{"compound": "W", "space_group": "Im-3m", "system": "O-O pair (interstitial O), 108-site supercell, 2.11 Å apart, sharing 2 host neighbours, each O beside 4 W", "method": "PBEsol on rescaled r²SCAN geometries", "remark": "not checked against measurements; the interaction reaches far, so further shells and periodic images may matter", "binding energy (positive if they attract) [eV]": 0.666}
{"compound": "free-standing defect-free H-phase WSe2 monolayer with one Na adatom, at 4% biaxial tensile strain", "method": "r²SCAN+rVV10", "remark": "this method missed its lab check", "binding energy (at its deepest site, against the free atom, positive if bound) [eV]": 1.42, "energy relative to the free atom (at the transition state for passing through) [eV]": 2.59, "energy relative to bulk Na (at its deepest site) [eV]": -0.28, "energy relative to bulk Na (at the transition state for passing through) [eV]": 3.72}
{"compound": "hexagonal Ru", "space_group": "#194", "system": "interstitial H paired with W substituting for Ru, separated by 3.32 Å, 3 host atoms adjacent to both, 6 Ru around H, 96-site supercell", "method": "RPBE on rescaled r²SCAN geometries", "remark": "not checked against measurements", "binding energy (positive if they attract) [eV]": 0.020}
{"compound": "cubic Al", "space_group": "#225", "system": "pair of Cu atoms, each substituting for Al,, supercell of 108 sites, pair distance 4.86 Å, ideal sites 4.88 Å apart, 2 shared host neighbours", "method": "PBEsol on rescaled r²SCAN geometries", "remark": "the same calculation in r2SCAN missed its lab check on indium's pairs in Cu and Ag; may not be converged with the k-mesh", "binding energy (positive if they attract) [eV]": -0.003}
{"compound": "cubic Mo", "space_group": "#229", "system": "interstitial-interstitial C–N complex, supercell of 108 sites, d(C–N) = 3.11 Å, 2 host neighbors in common, CN(C–Mo) = 6, CN(N–Mo) = 6", "method": "RPBE on rescaled r²SCAN geometries", "remark": "not checked against measurements; the interaction reaches far, so further shells and periodic images may matter", "binding energy (positive if they attract) [eV]": 0.276}
{"compound": "In adatom on freestanding perfect graphene, biaxially stretched by 6%", "method": "HSE06+rVV10 on r²SCAN+rVV10 geometries", "remark": "the same calculation in r2SCAN+rVV10 missed its lab check", "binding energy (at its deepest site, against the free atom, positive if bound) [eV]": 1.46, "energy relative to the free atom (at the transition state for passing through) [eV]": 7.52}
{"compound": "one F atom on free-standing graphene with a four-atom hole (one C and its three neighbours) whose 6 rim atoms each carry one H", "method": "RPBE-D3(0) on r²SCAN+rVV10 geometries", "remark": "barely checked against measurements", "binding energy (at its deepest site, against the free atom, positive if bound) [eV]": 3.12, "energy relative to ½ F2 (at its deepest site) [eV]": -2.15, "energy relative to an adatom on the pristine sheet (at its deepest site) [eV]": -1.59}
{"compound": "NiSi", "space_group": "Pnma", "system": "As-C pair (As on Si's site and C off-centre on a vacant Ni site), MnP type structure, 96-site supercell", "method": "RPBE on rescaled r²SCAN geometries", "remark": "not checked against measurements; may include binding to the vacancy beside C; the interaction reaches far, so further shells and periodic images may matter", "binding energy (of the most stable configuration found, positive if they attract) [eV]": 0.237}
{"compound": "one lead atom on free-standing graphene with a double vacancy whose 4 edge atoms are replaced by oxygen", "method": "rev-vdW-DF2 on r²SCAN+rVV10 geometries", "remark": "the same calculation in r2SCAN+rVV10 missed its lab check", "binding energy (at its deepest site, against the free atom, positive if bound) [eV]": 0.79, "energy relative to an adatom on the pristine sheet (at its deepest site) [eV]": -0.32}
{"compound": "one H atom on free-standing graphene with a six-atom hole (one ring) whose 6 rim atoms are replaced by O", "method": "RPBE-D3(0) on r²SCAN+rVV10 geometries", "remark": "barely checked against measurements", "binding energy (at its deepest site, against the free atom, positive if bound) [eV]": 1.46, "energy relative to ½ H2 (at its deepest site) [eV]": 0.82, "energy relative to an adatom on the pristine sheet (at its deepest site) [eV]": -0.63}
{"compound": "cubic Cu", "space_group": "#225", "system": "pair of substitutional Si and Ti atoms on the Cu sublattice, supercell of 108 sites, pair distance 3.57 Å, ideal sites 3.57 Å apart, 4 shared host neighbours", "method": "r2SCAN", "remark": "this method missed its lab check on indium's pairs in Cu and Ag", "binding energy (positive if they attract) [eV]": -0.016}
{"compound": "one Pb atom on free-standing monolayer h-BN with a 21.8° tilt boundary of pentagons and heptagons, with N-N bonds", "method": "RPBE on r²SCAN+rVV10 geometries", "remark": "the same calculation in r2SCAN+rVV10 missed its lab check", "binding energy (at its deepest site, against the free atom, positive if bound) [eV]": 1.08, "energy relative to the free atom (at the transition state for passing through) [eV]": 3.98, "energy relative to an adatom on the pristine sheet (at its deepest site) [eV]": -1.06, "energy relative to an adatom on the pristine sheet (at the transition state for passing through) [eV]": 3.99}